{"formula": "pseudomorphic Cu on bare cubic TaN(100)", "xc": "rev-vdW-DF2", "remark": "the same calculation in r2SCAN+rVV10 missed its lab check on wetting; depends on the slab's thickness, as the crystal is unstable; a layer relaxed to another structure in this method; includes a change of the substrate itself; a soft, vacancy-free slab, unlike the real crystal", "energy per atom to add monolayer 2 from the unstrained bulk metal [eV]": -0.42}